Computed values

## CH3CHI adsorbed on the Ru(0001) surface with 1.9 preadsorbed EtCp ligands per nm², lateral cell area: 1.59 nm²
r2SCAN+rVV10//rev-vdW-DF2 results
remark: the same calculation in rev-vdW-DF2 missed its lab check on clean surfaces
formation energy w.r.t. CH4(g) + HI(g) + H2(g): 2.20 eV

## Ga vacancy near the GaN(0001)/Al2SiO5 interface, 4.1 Å into the GaN from interface 2, the N face, (000-1), of GaN against Al2SiO5, at a site bonded to 4 N, Fermi level at the VBM of GaN, against α-Ga
HSE06 hybrid DFT results
remark: one site in one model; the defect moves or rebonds away from this site; not converged with the cell's size; a hybrid's energy for a metal is a doubtful reference; not checked against measurements
formation energy (q = +3): 4.44 eV
formation energy (q = +2): 5.48 eV

## H interstitial adjacent to the Ga-terminated GaAs(001)/HfO2 interface, 0.7 Å into the amorphous HfO2 from interface 2, the lower cation-terminated (001) face of GaAs against HfO2, bonded to 1 O at charge +1, bonded to 1 O at charge -1, Fermi level at the VBM of GaAs, against H2 molecules
HISS results
remark: one site in one model; the H stays a proton, with its electrons on the stack's own atoms; not checked against measurements
formation energy (q = 0): 0.54 eV
formation energy (q = -1): 1.79 eV

## IrOCp adsorbed on Ir(100)
RPBE//rev-vdW-DF2 results
remark: the same calculation in rev-vdW-DF2 missed its lab check; an adsorbate's ring lies on the surface, and has nearly left its metal; some starts fell apart, so it may be short-lived
ΔEf [Ir(s), CH4(g), H2O(g), H2(g) reference]: 6.44 eV

## Cu on Si's site near the interface of pseudomorphic Si0.75Ge0.25 on Si(001), 2.0 Å into the Si from interface 1, at a site bonded to 4 Si, Fermi level at the VBM of Si0.75Ge0.25, against fcc Cu and Si
HISS results
remark: one site in one model; a hybrid's energy for a metal is a doubtful reference; not checked against measurements
formation energy (q = +1): 3.17 eV
formation energy (q = 0): 3.08 eV
formation energy (q = -1): 3.45 eV
formation energy (q = -2): 4.27 eV
formation energy (q = -3): 5.60 eV

## interstitial F in amorphous InGaZnO4 of low density (4.75 g/cm³), at a site where it rests at charge -1 as a fluoride ion, with F bonded to In at 2.14 Å, In at 2.22 Å, Fermi level at the conduction band minimum, against ½F2
HSE06 (relaxed in HSE06) results
remark: a learned potential made the glass; not checked against measurements; one site in one model
defect formation energy, q = -1: -3.35 eV

## SiH2I adsorbed on Ru/Si-terminated CsCl-type RuSi(110) precovered with 2.1 tmm per nm², 0.97 nm² cell, tmm: trimethylenemethane
RPBE//rev-vdW-DF2 results
remark: the same calculation in rev-vdW-DF2 missed its lab check on clean surfaces
formation energy w.r.t. SiH4(g) + HI(g) + H2(g): -1.39 eV
adsorption energy relative to that on the clean surface (positive = destabilized): 0.03 eV

## SiH2CH3 on Si-terminated CoSi2(111) with 5.4 Co atoms per nm² preadsorbed, lateral cell area: 1.12 nm²
rev-vdW-DF2 results
remark: this method missed its lab check on clean surfaces
formation energy w.r.t. CH4(g) + SiH4(g) + H2(g): -2.07 eV
adsorption energy relative to that on the clean surface (positive = destabilized): -1.43 eV

## cyclo[C(O)CCH2CHCHCHCHCH] adsorbed on Rh(100)
rev-vdW-DF2 results
remark: this method missed its lab check
formation energy w.r.t. H2O(g) + CH4(g) + H2(g): 7.33 eV

## near-interfacial O_i defect in an a-HfO2/a-In2O3 stack, 0.0 Å into the amorphous HfO2 from interface 1, bonded to 1 Hf + 2 O at charge +2, bonded to 2 Hf + 1 In at charge -2, Fermi level at the VBM of amorphous In2O3, against O2 molecules
r2SCAN meta-GGA results
remark: one site in one model; not converged with the cell's size; not checked against measurements
formation energy (q = +2): 0.44 eV
formation energy (q = -1): 2.07 eV

## CH3O adsorbed on Mo(321) with a precoverage of 3.6 N(CH3)2 nm⁻², lateral cell area: 1.11 nm²
RPBE//rev-vdW-DF2 results
remark: the same calculation in rev-vdW-DF2 missed its lab check on clean surfaces
formation energy w.r.t. CH4(g) + H2O(g) + H2(g): 0.98 eV
adsorption energy relative to that on the clean surface (positive = destabilized): 1.15 eV

## O at an interstitial site in amorphous Ga-Zn oxide (Ga:Zn = 1:2 at. ratio), at a site where it rests at charge 0 as a peroxide ion, with O bonded to Ga at 1.97 Å, Zn at 2.29 Å, and O bonded to Zn at 2.05 Å, Ga at 2.11 Å, Zn at 2.21 Å, Fermi level at the conduction band minimum, against ½O2
HISS results
remark: a learned potential made the glass; not checked against measurements, and a related check on crystals missed; a single hole may be bound too weakly; one site in one model
defect formation energy, q = -1: -0.48 eV

## NiCl on Ni/Si-terminated NiSi(111) with 2.6 preadsorbed Si atoms per nm², lateral cell area: 1.16 nm²
optB88-vdW//rev-vdW-DF2 results
remark: the same calculation in rev-vdW-DF2 missed its lab check on clean surfaces
formation energy relative to Ni(s), HCl(g) and H2(g): -1.57 eV
adsorption energy relative to that on the clean surface (positive = destabilized): 0.34 eV

## carbon vacancy close to the interface between a SiO2 overlayer and 4H-SiC(1-100), 2.1 Å into the 4H-SiC from interface 2, at a site bonded to 4 Si, Fermi level at the VBM of 4H-SiC, against graphite
r2SCAN meta-GGA results
remark: one site in one model; the defect moves or rebonds away from this site; not checked against measurements
formation energy (q = +2): 1.63 eV
formation energy (q = +1): 2.82 eV

## N vacancy close to the GaN(1-100)/SiO2 interface, 3.3 Å into the GaN from interface 1, at a site bonded to 4 Ga, Fermi level at the VBM of GaN, against N2 molecules
r2SCAN meta-GGA results
remark: one site in one model; not checked against measurements
formation energy (q = +3): 1.22 eV
formation energy (q = +2): 1.24 eV
formation energy (q = +1): 1.25 eV
formation energy (q = 0): 3.64 eV
formation energy (q = -1): 6.15 eV

## SiH2Cl on Si-terminated NiSi2(111) with 9.5 Cl atoms per nm² preadsorbed, lateral cell area: 1.15 nm²
RPBE//rev-vdW-DF2 results
remark: the same calculation in rev-vdW-DF2 missed its lab check on clean surfaces; the surface itself rearranges; the layer rearranges into a higher form than its reference, and a lower one may exist
formation energy w.r.t. SiH4(g) + HCl(g) + H2(g): 1.07 eV
adsorption energy relative to that on the clean surface (positive = destabilized): 2.03 eV